crystal  space group  functional  remark  result
MoTiGe2Si2  F222  PET-MAD-S 1.6 (machine-learned potential)  -  bulk modulus 158 GPa
HfTaVC₂  R3m, no. 160  SevenNet-0 (machine-learned potential)  without LO-TO splitting  highest Γ-point phonon frequency 671 cm⁻¹